compound  space group  case  functional  remark  result
α-alumina  -  mercury at the aluminum position, charge 0, spin 1/2, about C1 symmetry, nucleus: O with 3 Al at 1.87 to 2.02 Å and 1 Hg at 2.20 Å, with the most spin  HSE06  -  isotropic hyperfine parameter a for ¹⁷O -53.8 MHz; electron–nuclear dipolar coupling constant T for ¹⁷O (A∥ = A$_{iso}$ + 2T) -42.8 MHz; ¹⁷O quadrupole coupling constant -4.46 MHz; EFG asymmetry (V$_{xx}$ − V$_{yy}$)/V$_{zz}$ 0.66; Voronoi atomic spin population ρ 0.247 electrons; s-orbital spin population in the atom's PAW sphere 0.008 electrons
monoclinic hafnium oxide  -  zirconium at the hafnium position next to a nitrogen interstitial defect, charge +2, spin 1/2, about C1 symmetry, nucleus: O with 1 N at 1.35 Å and 3 Hf at 2.21 to 2.43 Å, 1.35 Å from the atom with the most spin  HSE06  -  isotropic hyperfine parameter a for ¹⁷O -17.2 MHz; electron–nuclear dipolar coupling constant T for ¹⁷O (A∥ = A$_{iso}$ + 2T) -26.4 MHz; ¹⁷O quadrupole coupling constant -11.5 MHz; EFG asymmetry (V$_{xx}$ − V$_{yy}$)/V$_{zz}$ 0.19; Voronoi atomic spin population ρ 0.138 electrons; s-orbital spin population in the atom's PAW sphere 0.002 electrons
monoclinic zirconia  P2$_{1}$/c, monoclinic  iron at the zirconium position, charge -2, spin 2, about C1 symmetry, nucleus: O with 3 Zr at 2.09 to 2.21 Å and 1 Fe at 2.29 Å, 2.29 Å from the atom with the most spin  DD-PBE0 on HSE06 geometries  -  isotropic hyperfine parameter a for ¹⁷O -6.79 MHz; electron–nuclear dipolar coupling constant T for ¹⁷O (A∥ = A$_{iso}$ + 2T) -1.70 MHz; ¹⁷O quadrupole coupling constant 0.46 MHz; Voronoi atomic spin population ρ 0.029 electrons
MgO (magnesium oxide)  -  titanium at the magnesium position next to a vacant oxygen site, charge -1, spin 3/2, about C4v symmetry, nucleus: O with 5 Mg at 2.07 to 2.09 Å and 1 Ti at 2.36 Å, 2.36 Å from the atom with the most spin  r2SCAN on HSE06 geometries  in a test radical the isotropic part was over 25% off the all-electron value  isotropic hyperfine parameter a for ¹⁷O -0.63 MHz; electron–nuclear dipolar coupling constant T for ¹⁷O (A∥ = A$_{iso}$ + 2T) 0.07 MHz
beta-Ga2O3  C2/m  K on Ga's site, charge +1, spin 3/2, on the Ga site with 4 O at a mean 1.84 Å, about C1 symmetry, nucleus: O with 3 Ga at 1.86 to 1.99 Å, 5.31 Å from the atom with the most spin  r2SCAN on HSE06 geometries  a lower, rearranged state exists; in a test radical the isotropic part was over 25% off the all-electron value  isotropic hyperfine parameter a for ¹⁷O -18.1 MHz; electron–nuclear dipolar coupling constant T for ¹⁷O (A∥ = A$_{iso}$ + 2T) -17.4 MHz